Computed values

gaseous Pt(OAc)2⁻, doublet, anion of: bis(acetato)platinum; ωB97X-D3(BJ); ZPE correction: 2.768 eV